Task: estimate the DFT (r2SCAN) result for Ca2ReCrO6 (space group Fm-3m).
Answer: net magnetic moment μ 0.10 μB/atom

Q: What does DFT-PBE give for CaFeGa9 (space group P63/mmc)?
A: The net magnetic moment μ is 0.00 μB/atom.

Q: What does DFT-PBEsol give for VNbO4 (space group Cmmm) (-3% uniaxial strain along [100])?
A: The net magnetic moment μ is 0.31 μB/atom.

Task: estimate the PBE+U result for Eu3Ru6Al2 (space group Im-3m).
Answer: net magnetic moment μ 2.06 μB/atom